PBEsol predicts that Cu2CoIrS4 in Pm has a longitudinal sound speed in the polycrystalline material of 5.043 km/s, a transverse sound velocity v_t of the polycrystalline aggregate of 2.217 km/s and a Debye temperature from elastic constants of 291.2 K.
r2SCAN gives tetragonal Zn5Pd4Zr in P4/mmm a density of states within about 0.4 eV of the Fermi energy of 0.406 states/eV per atom.
LDA gives v_Nb[0] (site 2 of 3) in monoclinic Nb3Hf5CN7 in Pm (simulation box of 32 atoms) a density of states within about 0.4 eV of the Fermi energy of 0.280 states/eV per atom.
SG4 predicts that v_C[0] in monoclinic Si5C in P2/m (Si-rich limit, 48-atom supercell) (remark: doubtful: it includes the strain energy of another functional's geometry) has a formation energy E_f of 2.2 eV.
HSE06 predicts that Zn_Te[0] (next to 4 Zn) in trigonal Zn3HgSTe3 in P3m1 (simulation box of 32 atoms) has a calculated occupied-unoccupied gap of 0.000 eV.
PBEsol gives B_C (next to 2 Ta, 1 W and 3 Zr) in triclinic WTa2Zr3C6 in P1 (sublattice concentration 1/18) a density of states within about 0.4 eV of the Fermi energy of 0.307 states/eV per atom.
rev-vdW-DF2 gives Hf_Ta in trigonal WTaGe in P31m (sublattice concentration 1/9) a density of states within about 0.4 eV of the Fermi energy of 0.468 states/eV per atom.
MS2 predicts that Mo_Fe in orthorhombic CuFeGe4 in Fmmm (sublattice concentration 1/4) has a density of states within about 0.4 eV of the Fermi energy of 0.442 states/eV per atom.
r2SCAN predicts that tetragonal Rh3Ti2Y in P4/mmm has a lattice parameter a of 3.091 Å, a lattice constant c of 10.37 Å, a density of 8.272 g/cc, an average nearest-neighbor distance ⟨d_NN⟩ of 2.692 Å and a mean interatomic distance between titanium and its 8 nearest neighbouring atoms of 2.652 Å.
BEEF-vdW gives v_I[0] (site 1 of 2) in monoclinic CoI3 in C2/m (simulation box of 32 atoms) a total spin moment per cell of 2.975 μB and a maximum atom-resolved spin moment of 1.212 μB.
LDA predicts that the (100) surface of Ru2PtAl3 in Cmmm (8.4 Å film) has a workfunction of 5.1 eV.
r2SCAN+D3(BJ) predicts that orthorhombic Nb3SeS in Cmcm has a mean interatomic distance between sulfur and its 5 nearest neighbouring atoms of 2.564 Å.